First-principles data

With HSE06, we obtain for N on O's site in anatase TiO2 (space group I41/amd) (net spin 1 μB at charge +6 and 0 μB at charge +5, in a metastable form at charge +5) (remark: it has rearranged away from the named sites; one charge is never the lowest (negative U); an unsure charge correction) a mass-weighted displacement ΔQ between the charge states (+6/+5) of 3.49 amu^½ Å and a largest displacement of an atom between the charge states (+6/+5) of 0.37 Å.
With HSE06, we obtain for the Hf_In–F_i complex in InGaZnO4 (space group P2/m, monoclinic) (cation-ordered structure, In site coordinated by 6 O, average distance 2.19 Å, total magnetic moment 1 μB for q = +1 and 0 μB for q = 0, metastable configuration for q = +1) a mass-weighted displacement ΔQ between the charge states (+1/0) of 6.49 amu^½ Å and a largest displacement of an atom between the charge states (+1/0) of 0.53 Å.
With r2SCAN, we obtain for the point defect V_Si in zircon-type ZrSiO4 (spin-polarized, total moment 1 μB at charge state -1 and 0 μB at charge state -2, not the lowest-energy structure but a metastable one at charge state -1) (remark: one charge is never the lowest (negative U)) a mass-weighted displacement ΔQ between the charge states (-1/-2) of 3.92 amu^½ Å and a largest displacement of an atom between the charge states (-1/-2) of 0.32 Å.
Calculations on the point defect Co_Al in AlN (total spin moment of 5 μB in the +1 charge state and 4 μB in the 0 charge state) with HSE06 yield a mass-weighted displacement ΔQ between the charge states (+1/0) of 0.68 amu^½ Å and a largest displacement of an atom between the charge states (+1/0) of 0.06 Å.
With HSE06, we obtain for the point defect Au_Ge in rutile GeO2 (space group P42/mnm, tetragonal) (spin-polarized, total moment 0 μB at charge state +1 and 1 μB at charge state 0, not the lowest-energy structure but a metastable one at charge state 0) a mass-weighted displacement ΔQ between the charge states (+1/0) of 1.39 amu^½ Å and a largest displacement of an atom between the charge states (+1/0) of 0.15 Å.
Calculations on N on O's site near the interface of SiO2 on the polar faces of Al0.25Ga0.75N (2.2 Å into the amorphous SiO2 from interface 1, the metal face, (0001), of Al0.25Ga0.75N against SiO2, at a site bonded to 2 Si) with HSE06 (remark: one site in one model; this method missed its lab check; includes rebonding) yield a mass-weighted displacement ΔQ between the charge states (+1/0) of 16.8 amu^½ Å.
With HSE06, we obtain for interstitial hydrogen near the interface between Al2O3 and Si(001) (interface 2, a-Al2O3 on the lower Si(001) face, 0.8 Å into the Al2O3, charge +1: bonded to 1 O, charge -1: bonded to 1 Si) (remark: one site in one model; one charge is only metastable; the defect moves or rebonds away from this site; its depth differs with its charge; this method missed its lab check; includes rebonding) a mass-weighted displacement ΔQ between the charge states (0/-1) of 11.3 amu^½ Å.
With HSE06, we obtain for the Al_Si–Se_Si complex in Si (total spin moment of 0 μB in the +1 charge state and 1 μB in the 0 charge state) a mass-weighted displacement ΔQ between the charge states (+1/0) of 0.90 amu^½ Å and a largest displacement of an atom between the charge states (+1/0) of 0.08 Å.
Calculations on the B_Si–Cu_i complex in low quartz (SiO2) (total spin moment of 0 μB in the 0 charge state and 1 μB in the -1 charge state) with HISS (remark: one charge is never the lowest (negative U)) yield a mass-weighted displacement ΔQ between the charge states (0/-1) of 5.17 amu^½ Å and a largest displacement of an atom between the charge states (0/-1) of 0.52 Å.
Calculations on oxygen vacancy (V_O) in the vicinity of the GeO2/Ge(111) interface (distance to interface 1 = 2.3 Å, in a-GeO2, Ge coordination number 2) with HSE06 (remark: one site in one model; one charge is only metastable; the carrier is trapped on other atoms nearby; this method missed its lab check; includes rebonding) yield a mass-weighted displacement ΔQ between the charge states (0/-2) of 20.3 amu^½ Å.
With HISS, we obtain for the Al_Hf–V_O complex in monoclinic HfO2 (4-fold Hf-coordinated O site, mean distance 2.20 Å, total magnetic moment 0 μB for q = -1 and 1 μB for q = -2) (remark: the pair isn't bound at some charges) a mass-weighted displacement ΔQ between the charge states (-1/-2) of 2.46 amu^½ Å and a largest displacement of an atom between the charge states (-1/-2) of 0.17 Å.
Calculations on the point defect Zn_Ti in antiferrodistortive SrTiO3 (total spin moment of 1 μB in the -1 charge state and 0 μB in the -2 charge state) with HSE06 (remark: one charge is never the lowest (negative U); depends on the cell's size; may include a distortion of the host itself) yield a mass-weighted displacement ΔQ between the charge states (-1/-2) of 3.32 amu^½ Å and a largest displacement of an atom between the charge states (-1/-2) of 0.30 Å.